HSE06 gives HfCd<sub>6</sub>O<sub>8</sub> [Fm-3m] an electron band mass of 0.22 m_e.